r2SCAN predicts that LaFeO3 (space group Pm-3m) has a net magnetic moment of 0.75 μB per atom. Experimentally, LaFeO3 (orthorhombic perovskite, Pnma) has a saturation moment per atom of 0.0088 μB (single crystal, in a saturating field, weak ferromagnetic moment of canted antiferromagnet, bulk).
HSE06 gives Ba3SrMn4O12 (space group P-3m1) (remark: not the ground state) a net magnetic moment of 0.60 μB per atom.
PBE predicts that LuNi4Cu5Zn2 (space group P4/mbm) has a net magnetic moment of 0.00 μB per atom.
LAK predicts that Cs2AuMnCl6 (space group P-3m1) has a net magnetic moment of 0.40 μB per atom.
PBE predicts that ZrMn2Fe4Al6 (space group Immm) has a net magnetic moment of 0.83 μB per atom.
SCAN gives L12 NiPt3 (space group Pm-3m) (biaxially strained by -3.6% in the (110) plane) a net magnetic moment of 0.00 μB per atom.
r2SCAN gives ZnFeF5 (space group P-1) a net magnetic moment of 0.00 μB per atom.
PBE predicts that ScFe3Pt3P4 (space group Amm2) (spins ferromagnetic) has a net magnetic moment of 0.17 μB per atom.
revPBE gives SbVO4 (space group Cmmm) a net magnetic moment of 0.30 μB per atom.
WC predicts that hcp Co (biaxially strained by -0.8% in the (0001) plane) has a net magnetic moment of 1.59 μB per atom. In the lab, unstrained Co (P63/mmc) shows a saturation moment per atom of 1.72 μB (bulk).
r2SCAN predicts that MnTiO3 (space group R3c) has a net magnetic moment of 0.00 μB per atom.
PBE+U gives Ag2VO2F (space group P-1) a net magnetic moment of 0.00 μB per atom.
PBEsol gives Co2PdNi3 (space group P3m1) (-4.5% biaxial strain in the (0001) plane, other dimensions held) a net magnetic moment of 0.90 μB per atom.
PBEsol predicts that Co2Pd (space group I4/mcm) has a net magnetic moment of 1.36 μB per atom.
PBE predicts that a 2D form of VSeTe (lattice parameters set to MoSeTe values) has a net magnetic moment of 0.33 μB per atom.
PBEsol predicts that a 2D form of Mn2VSbTe5 has a net magnetic moment of 1.26 μB per atom.